crystal	symmetry	case	theory	γ_surf [J m⁻²]
Y3SiTe2	#139	(001) surface	r2SCAN+rVV10	0.42
YBiO3	R3c	(01-12) surface	r²SCAN	0.77
Ti5Pt2N4	#164	(01-13) surface	LDA	1.76
Ti5Fe2Ru8Sn2Si3	I4/mmm	(114) surface	r2SCAN+rVV10	2.95